First-principles data

Within r2SCAN, Ba2CuScO4 (P4/mmm) is found to have a crystallographic density Dx of 5.47 g/cm^3, an E_hull (compound itself excluded from the hull) of -40 meV/atom and a cohesive energy of 5.70 eV per atom.
cesium aluminate (Fd3̄m) (spin-restricted) was studied in r2SCAN, where its crystallographic density Dx equals 4.74 g/cm^3.